GGA-PBEsol run on In3Al6BC2 [C2/m, No. 12] (remark: doubtful: the cell and its end members may not have kept one structure) finished: alloy formation enthalpy from the R-3m parent compounds InAl2C and InAl2B = 5.494 meV/atom